DFT results

| Compound | Space group | Case | Functional | Remark | Result |
|---|---|---|---|---|---|
| BaMgBiF | P4/nmm | -2% biaxial strain in the (001) plane | r²SCAN | - | energy relative to the unstrained structure 4.858 meV atom⁻¹; ⟨σ∥⟩ (tension positive) -1.480 GPa |
| Li2CdSiSe2STe | Cm | +1.6% biaxial strain in the (001) plane | SevenNet-l3i5 (machine-learned potential) | - | energy relative to the unstrained structure 1.696 meV atom⁻¹; ⟨σ∥⟩ (tension positive) 0.666 GPa |
| Cd5SSeTe3 | R3m | under uniaxial strain of +0.8% in the [0001] direction | Stillinger-Weber (force field) | - | energy relative to the unstrained structure 0.437 meV atom⁻¹; σ (uniaxial, tension positive) 0.569 GPa |
| stibnite Sb2S3 | - | (001) biaxial strain, ε = +3% | LDA | - | energy relative to the unstrained structure 8.931 meV atom⁻¹; ⟨σ∥⟩ (tension positive) 2.010 GPa |
| ZnGaAsS | R3m | +0.75% biaxial strain in the (0001) plane | GGA-PBEsol | - | energy relative to the unstrained structure 0.805 meV atom⁻¹; ⟨σ∥⟩ (tension positive) 1.167 GPa |
| SiGe | R-3m | -0.75% biaxial strain in the (0001) plane | Tersoff (force field) | - | energy relative to the unstrained structure 1.513 meV atom⁻¹; ⟨σ∥⟩ (tension positive) -1.535 GPa |
| lonsdaleite Si | - | (10-10) biaxial strain, ε = +1.5% | modified Tersoff (force field) | - | energy relative to the unstrained structure 6.014 meV atom⁻¹; ⟨σ∥⟩ (tension positive) 3.117 GPa |
| B3P2Sb | P3m1 | (0001) plane strained biaxially by +1.5%, remaining dimensions unchanged | GGA-PBEsol | - | energy relative to the unstrained structure 6.714 meV atom⁻¹; ⟨σ∥⟩ (tension positive) 5.154 GPa |
| Mn3ZnS2Te2 | Pm | strained +3.6% in shear between [001] and [010] | MACE-MPA-0 (machine-learned potential) | doubtful | energy relative to the unstrained structure 1.006 meV atom⁻¹; shear stress 0.349 GPa |
| SrCaSc4O8 | F-43m | +2.25% biaxial strain in the (110) plane, other dimensions held | GGA-PBEsol | - | energy relative to the unstrained structure 13.02 meV atom⁻¹; ⟨σ∥⟩ (tension positive) 6.564 GPa |
| B2 VRu | Pm-3m | (110) biaxial strain, ε = +3% | PET-OMat-S (machine-learned potential) | - | energy relative to the unstrained structure 21.89 meV atom⁻¹; ⟨σ∥⟩ (tension positive) 8.241 GPa |
| CaCd2Zn2Te5 | R3m | +0.75% uniaxial strain along [0001] | r²SCAN | - | energy relative to the unstrained structure 0.354 meV atom⁻¹; σ (uniaxial, tension positive) 0.446 GPa |
| MoO3 | P63 | (10-10) biaxial strain, ε = -2.4% | r²SCAN+SOC | - | energy relative to the unstrained structure 8.652 meV atom⁻¹; ⟨σ∥⟩ (tension positive) -4.876 GPa |
| SrCaAuSb | F-43m | uniaxial [100] strain of +1.5%, laterally clamped | LDA | - | energy relative to the unstrained structure 1.403 meV atom⁻¹; σ (uniaxial, tension positive) 1.215 GPa |
| ordered Sc0.5Al0.5N | R3m | under uniaxial strain of +3% in the [0001] direction | PET-MAD-S 1.6 (machine-learned potential) | - | energy relative to the unstrained structure 10.30 meV atom⁻¹; σ (uniaxial, tension positive) 9.034 GPa |
| alpha-quartz GeO2 | P3121 | (0001) biaxial strain, ε = -1.5% | r²SCAN | - | energy relative to the unstrained structure 1.464 meV atom⁻¹; ⟨σ∥⟩ (tension positive) -1.178 GPa |
| MgB2C2 | Pnnm | strained +3.6% in shear between [010] and [001] | CHGNet 0.3.0 (machine-learned potential) | - | energy relative to the unstrained structure 1.260 meV atom⁻¹; shear stress 1.270 GPa |
| In2Al4P3As3 | P3m1 | (0001) biaxial strain, ε = +1% | GGA-PBEsol | - | energy relative to the unstrained structure 2.181 meV atom⁻¹; ⟨σ∥⟩ (tension positive) 1.483 GPa |
| CsNa2BiBr6 | R3 | (0001) biaxial strain, ε = -1.2% | WC | - | energy relative to the unstrained structure 0.678 meV atom⁻¹; ⟨σ∥⟩ (tension positive) -0.270 GPa |
| CsAuMgTe2 | Cmme | (010) plane strained biaxially by +3%, remaining dimensions unchanged | SevenNet-0 (machine-learned potential) | - | energy relative to the unstrained structure 5.164 meV atom⁻¹; ⟨σ∥⟩ (tension positive) 0.666 GPa |
| wolframite-type ScTaO4 | P2/c | -1% uniaxial strain along [010] | LDA | - | energy relative to the unstrained structure 0.682 meV atom⁻¹; σ (uniaxial, tension positive) -1.629 GPa |
| RhSn2 | Fm-3m | (001) biaxial strain, ε = +2% | PET-MAD-S 1.6 (machine-learned potential) | - | energy relative to the unstrained structure 7.373 meV atom⁻¹; ⟨σ∥⟩ (tension positive) 2.778 GPa |
| Ga3AlNAs3 | Pm | (001) biaxial strain, ε = +1% | LDA | - | energy relative to the unstrained structure 2.141 meV atom⁻¹; ⟨σ∥⟩ (tension positive) 1.803 GPa |
| Sb2SSeTe | P21/m | (010) biaxial strain, ε = +2% | rVV10 | - | energy relative to the unstrained structure 3.705 meV atom⁻¹; ⟨σ∥⟩ (tension positive) 0.899 GPa |
| zinc-blende AlP | F-43m | +1% biaxial strain in the (110) plane | GFN1-xTB (tight binding) | - | energy relative to the unstrained structure 1.857 meV atom⁻¹; ⟨σ∥⟩ (tension positive) 1.364 GPa |
| CdI2-type SiS2 | P-3m1 | +1% uniaxial strain along [11-20] | r²SCAN+D3(BJ) | - | energy relative to the unstrained structure 1.097 meV atom⁻¹; σ (uniaxial, tension positive) 1.989 GPa |
| chalcopyrite CuGaS2 | - | (001) biaxial strain, ε = +1.5% | LDA | - | energy relative to the unstrained structure 2.737 meV atom⁻¹; ⟨σ∥⟩ (tension positive) 1.616 GPa |
| tetragonal SrHfO3 | I4/mcm | -1.5% biaxial strain in the (110) plane | optB88-vdW | - | energy relative to the unstrained structure 7.629 meV atom⁻¹; ⟨σ∥⟩ (tension positive) -6.078 GPa |
| ordered Si0.1Ge0.9 | I-4m2 | under uniaxial strain of +1.6% in the [110] direction | GGA-PBEsol | - | energy relative to the unstrained structure 1.736 meV atom⁻¹; σ (uniaxial, tension positive) 1.561 GPa |
| SiO2 | P6322 | +2.4% uniaxial strain along [0001], other dimensions held | non-SCC DFTB (tight binding) | - | energy relative to the unstrained structure 6.468 meV atom⁻¹; σ (uniaxial, tension positive) 5.848 GPa |
| Ga2S2Te | Cc | under uniaxial strain of +3% in the [100] direction | LDA | - | energy relative to the unstrained structure 3.831 meV atom⁻¹; σ (uniaxial, tension positive) 1.598 GPa |
| RaAlInTe4 | I222 | under uniaxial strain of -1.2% in the [100] direction | r²SCAN | - | energy relative to the unstrained structure 0.828 meV atom⁻¹; σ (uniaxial, tension positive) -0.561 GPa |